When discandium trisulfide (Sc2S3) [R-3c] is calculated with r2SCAN, the net magnetic moment μ is 0.0 Bohr magnetons per atom. We ran r2SCAN on Rh5AuGa4 [R-3m] and found that its modulus of elasticity in shear is 65 GPa and its modulus of elasticity is 176 GPa. When the (0001) surface of Mg4Rh3Au [R-3m] is calculated with r2SCAN, the work function φ is 4.1 eV. We ran r2SCAN on PtSi3P2 [P1] and found that its theoretical density is 5.51 g/cm3, its signed distance to the hull of all other phases (positive above) is -61 meV atom⁻¹ and its E_coh per atom is 4.87 eV/atom. When Ba2Sr(CO3)3 [P63mc] is calculated with r2SCAN, the mean atomic volume is 14 A^3/atom. We ran r2SCAN on BaPt2Pb2 [P21/m] and found that its theoretical density is 11.99 g/cm3, its signed distance to the hull of all other phases (positive above) is -44 meV atom⁻¹, its E_coh per atom is 4.45 eV/atom and its total DOS at the Fermi energy is 0.40 per eV per atom. We ran r2SCAN on Rb7O3F [Cmcm] and found that its theoretical density is 3.73 g/cm3, its signed distance to the hull of all other phases (positive above) is 36 meV atom⁻¹ and its E_coh per atom is 2.68 eV/atom. We ran r²SCAN+U on NaCaMnO4 [Cmcm] and found that its modulus of elasticity in shear is 35 GPa and its modulus of elasticity is 92 GPa. When Sr2NiNbO6 [I4/m] is calculated with PBEsol+DMFT at 600 K, the magnetic-ion PDOS normalized to the total DOS at the poorer DMFT gap edge (0 when the gap is absent or determined by a wide band) is 0.00 %. We ran HSE06+D3 on BaCu2Te2 [Pnma] and found that its calculated smallest valence-to-conduction band separation at the same k-point is 1.15 eV, its theoretical density is 7.08 g/cm3 and its signed distance to the hull of all other phases (positive above) is -29 meV atom⁻¹. When Bi2Ge2Se5 [P-3m1] is calculated with HSE06, the calculated band gap is 0.6 eV. We ran r2SCAN on LaRhGe [P2_1/c] and found that its calculated band gap is 0.0 eV. We ran r²SCAN, quasi-harmonic to first order on TiVGaC [P-3m1] and found that its r²SCAN orientation-averaged coefficient of linear thermal expansion at 300 K is 7.9 ppm/K, its r2SCAN average linear TEC in the range 300–1000 K is 9.2 ppm/K, its r2SCAN-calculated mean Grüneisen constant at 300 K is 1.47, its thermal pressure coefficient αK_T at 300 K calculated with r²SCAN is 3.84 MPa/K, its α_a (300 K, r2SCAN) is 9.0 ppm/K and its α_b (300 K, r2SCAN) is 9.0 ppm/K. We ran r2SCAN on CrMn2B4 [Immm] and found that its highest magnetic moment on any atom is 2.33 μ_B, its net magnetization is 0.72 T, its unsigned degree of spin polarisation at E_F is 42 % and its energy of the lowest non-ferromagnetic order relative to the ferromagnetic state is -23 meV per magnetic atom. We ran the RPA on formation and cohesion (on r²SCAN's orbitals) on D019 Fe3Ga and found that its cohesive energy in the random-phase approximation is 4.00 eV/atom and its formation energy in the random phase approximation is -0.156 eV/atom. When Rh2Sn5 [C2/c] is calculated with r2SCAN, the bulk modulus K is 99 GPa.